DFT results

KTlFe2Br8 (space group P-1) by r2SCAN+U+rVV10 -> magnitude of the Fe spin magnetic moment with spin-orbit coupling 3.88 Bohr magnetons
FePaF6 (space group Immm) by r2SCAN+U -> magnitude of the Fe spin magnetic moment with spin-orbit coupling 3.50 Bohr magnetons, magnitude of the Pa spin magnetic moment with spin-orbit coupling 0.76 Bohr magnetons, total spin mag. moment incl. SO coupling 4.94 μB per formula unit
MnIrGe2 (space group P21) by DFT (r2SCAN) -> magnitude of the Mn spin magnetic moment with spin-orbit coupling 3.06 Bohr magnetons
TlCaMnBr5 (space group C2/c) by r2SCAN+U+rVV10 -> magnitude of the Mn spin magnetic moment with spin-orbit coupling 4.43 Bohr magnetons
La4CeTh3N8 (space group R-3m) by DFT (r2SCAN) -> magnitude of the Ce spin magnetic moment with spin-orbit coupling 0.68 Bohr magnetons
LiNiUSe3 (space group P21/m) by DFT (r2SCAN) -> magnitude of the Ni spin magnetic moment with spin-orbit coupling 0.78 Bohr magnetons, magnitude of the U spin magnetic moment with spin-orbit coupling 1.87 Bohr magnetons, total spin mag. moment incl. SO coupling 0.95 μB per formula unit
Tl3MnSb2Te6 (space group C2/m) by r2SCAN+rVV10 -> magnitude of the Mn spin magnetic moment with spin-orbit coupling 4.32 Bohr magnetons, total spin mag. moment incl. SO coupling 4.28 μB per formula unit
Tl2SnVF6 (space group Pmmn) by r2SCAN+U -> magnitude of the V spin magnetic moment with spin-orbit coupling 2.22 Bohr magnetons, total spin mag. moment incl. SO coupling 3.00 μB per formula unit
YbB2C (space group P42/mbc) by DFT (r2SCAN) -> magnitude of the Yb spin magnetic moment with spin-orbit coupling 0.28 Bohr magnetons
GdY2Rh2PdTl3 (space group Amm2) by DFT (r2SCAN) -> magnitude of the Gd spin magnetic moment with spin-orbit coupling 7.06 Bohr magnetons, total spin mag. moment incl. SO coupling 7.24 μB per formula unit
Cs3AcPu2Se6 (space group C2/m) by r2SCAN+rVV10 -> magnitude of the Pu spin magnetic moment with spin-orbit coupling 4.67 Bohr magnetons
MnPd6Au3 (space group Pbam) by DFT (r2SCAN) -> magnitude of the Mn spin magnetic moment with spin-orbit coupling 4.19 Bohr magnetons